{"compound": "the reaction Mo((CH3)3CN)2(N(CH3)2)2* → Mo((CH3)3CN)2(N(CH3)2)* + N(CH3)2* on Mo(321) precovered with 3.0 N(CH3)2 per nm²", "system": "1.67 nm² cell", "method": "optB88-vdW//rev-vdW-DF2", "remark": "the same calculation in rev-vdW-DF2 missed its lab check on clean surfaces' barriers; the program warned about an electronic state; an adsorbed state may be short-lived", "activation energy (E_a) relative to the adsorbed reactant state [eV]": 1.21}